1. TaTi2ScC4 (space group No. 139): DFT (r2SCAN) volume per atom 10.9 Å³ per atom
2. RbCs2O (space group No. 12): r2SCAN+rVV10 closest Rb–O contact distance 2.79 Å, closest Cs–O contact distance 2.85 Å
3. MnCrSnCl6 (space group Cc): r2SCAN+U+rVV10 magnitude of the Mn spin magnetic moment with spin-orbit coupling 4.47 Bohr magnetons, magnitude of the Cr spin magnetic moment with spin-orbit coupling 3.44 Bohr magnetons
4. Zn6Cu5Pt (space group No. 71): DFT (r2SCAN) N_5d(EF) of Pt in states/(eV·Pt atom) 0.22, N_3d(EF) of Cu in states/(eV·Cu atom) 0.076, N_3d(EF) of Zn in states/(eV·Zn atom) 0.007
5. ReCeCaH6 (space group No. 216): DFT (r2SCAN) number of electrons in occupied 5d states per Ce atom 1.9, Ce 5d-band center vs. VBM (occupied states) -3.87 eV, number of electrons in occupied 4f states per Ce atom 1.2, Ce 4f-band center vs. VBM (occupied states) -0.26 eV, number of electrons in occupied 5d states per Re atom 6.5, Re 5d-band center vs. VBM (occupied states) -2.19 eV
6. Ni2La5Sb (space group No. 140): DFT (r2SCAN) electronic DOS at the Fermi energy 0.89 per eV per atom
7. CoNi2Te2 (space group No. 72): DFT (r2SCAN) width of the photon-energy range with hyperbolic dispersion 0.00 eV, mean imaginary part of the interband dielectric function from 800 to 2500 nm 40
8. C20H15AuN2Sn (space group No. 15): r2SCAN+rVV10 mean Bader effective charge QB of N -1.49 e, mean Bader effective charge QB of H 0.05 e, mean Bader effective charge QB of Au 0.34 e, mean Bader effective charge QB of Sn 1.86 e, mean Bader effective charge QB of C 0.00 e
9. Sr8MgIn2 (space group Immm): DFT (r2SCAN) mean Bader effective charge QB of Sr 1.00 e, mean Bader effective charge QB of Mg -2.31 e, mean Bader effective charge QB of In -2.86 e
10. Y2MgMnC (space group P4/mmm): DFT (r2SCAN) maximum local spin magnetic moment μ_spin within a sphere 2.95 Bohr magnetons
11. Ta3PrO9 (space group No. 11): DFT (r2SCAN) closest Ta–O contact distance 1.84 Å, closest Pr–O contact distance 2.46 Å
12. SnZnAg2Te4 (space group No. 121): r2SCAN+rVV10 computed bandgap 0.00 eV
13. C15H16N2S (space group No. 2): r2SCAN+rVV10 splitting of the top two valence bands 0.00 eV
14. Mg4ZnSn (space group R-3m): DFT (r2SCAN) principal EFG component Vzz at the Zn site -2.33 ×10²¹ V/m², ηQ(Zn) 0.00, magnitude of the Zn quadrupole coupling constant 6.88 MHz, highest zero-field quadrupole resonance frequency of the Zn nuclei 2.06 MHz, principal EFG component Vzz at the Sn site 9.97 ×10²¹ V/m², ηQ(Sn) 0.00
15. Pt7InGe2Bi2 (space group No. 139): DFT (r2SCAN) closest Pt–Ge contact distance 2.43 Å, closest Pt–In contact distance 2.79 Å, closest Pt–Bi contact distance 2.83 Å
16. Y4La (space group No. 87): DFT (r2SCAN) volume per atom 34.4 Å³ per atom